Calculated properties

r2SCAN, against HSE06's band edges gives a missing H atom in CaH(BH4) (space group Pmn21, #31) a defect's donor level, below the conduction-band bottom of 2.33 eV, a defect's acceptor level, above the valence-band top of 3.53 eV and a defect's deepest level, from the nearer band edge of 2.33 eV.

r2SCAN, against HSE06's band edges predicts that a missing S atom in PtSiS (space group P21, #4) has a defect's donor level, below the conduction-band bottom of 0.85 eV and a defect's deepest level, from the nearer band edge of 0.68 eV.